With TASK, we obtain for a tungsten-on-titanium substitution (W_Ti) in TiCoCuAl (F-43m) (1/8 substitution) a DOS within ~0.4 eV of EF of 0.651 states/eV per atom. With DFT-HSE06, we obtain for MnBe3Se4 (P-43m) (remark: not the ground state) a computed bandgap of 2.74 eV. Calculations on a two-dimensional (2D) nanosheet of Sn2PtS5Se (Cm) (N = 2 layers) with PET-MAD-S 1.6+D3(BJ) (machine-learned potential) yield a cleavage energy Ecl of 0.36 J/m^2. With r2SCAN+D3(BJ)-ATM, we obtain for In3Al4P2As5 (Cm) an average volume per atom of 24.1 Å3/atom. With DFT-r2SCAN, we obtain for Si substituting for Ga (site 1 of 5) in InGa7Sb8 (Pmm2) (1 in 14) a length of lattice vector a of 4.389 Å, a lattice parameter b of 8.788 Å, a unit cell dimension c of 12.35 Å, a mean dopant–neighbour distance over the 4 closest atoms of 2.663 Å and a relative change in volume per atom of 0.639 %. With DFT-r2SCAN, we obtain for InTiF5 (Imm2) (remark: doubtful) a CBM effective mass of 3.37 m_e. Calculations on Li3PdGa2Al3 (P-62m) with PET-MAD-S 1.6 (machine-learned potential) yield an average volume per atom of 15.5 Å3/atom. Calculations on RhCoZnSn (F-43m) with DFT-PBEsol yield a ΔHf of -0.25 eV atom⁻¹. With HSE03, we obtain for LaAuSn (P63mc) a DOS within ~0.2 eV of EF of 0.192 states/eV per atom. With DFT-r2SCAN, we obtain for neutral gold on the nickel site (Au_Ni) (site 2 of 3) in Ni3Au3InSn5 (P3m1) (supercell size: 36 atoms) an average displacement of first-nearest-neighbor atoms away from the defect site of 0.136 Å and a maximum atomic displacement in the host lattice of 0.154 Å. Calculations on Nb3VRh4In2 (Amm2) with vdW-DF-cx (remark: doubtful: the average over energy may be far from the value at the Fermi level itself, and can even change the other way) yield a DOS within ~0.4 eV of EF of 0.848 states/eV per atom. Calculations on a gold-on-zinc substitution (Au_Zn) in Ca3Mg7Zn2 (R-3m) (1/8 substitution) with OFR2 yield a DOS within ~0.4 eV of EF of 0.582 states/eV per atom. Calculations on the (11-20) surface of Sc4ZnC2Bi (P-6m2) (6.7 Å film) with DFT-r2SCAN yield a specific surface energy of 1.20 J/m^2. With DFT-r2SCAN, we obtain for an iron-on-vanadium substitution (Fe_V) in MgVO3 (Cmcm) (1/8 substitution) a length of lattice vector a of 5.249 Å, a lattice parameter b of 10.13 Å, a unit cell dimension c of 5.223 Å, an average nearest-neighbor distance at the doped site of 1.727 Å and a relative change in volume per atom of 0.160 %. Calculations on a slab model of the (100) surface of Ti2RuSi2 (slab thickness of about 9 Å, surface indexed in the ordered cell) with DFT-HSE06 yield a computed bandgap of 0.00 eV. With DFT-r2SCAN, we obtain for ZrCoPt2 (P4/mmm) a DOS within ~0.4 eV of EF of 0.398 states/eV per atom, an electron spin polarization in an energy window around EF of -55.78 % and a largest local magnetic moment (spin contribution) of 1.343 μ_B.